HSE06 predicts that orthorhombic Hf4Cu4Sn2Si2AsP3 [Fmm2, #42] (remark: doubtful: it includes the strain energy of another functional's geometry) has an energy of mixing from Hf2Cu2SnSiAs2 and Hf2Cu2SnSiP2 in the P-4m2 structure of 3.169 meV/atom.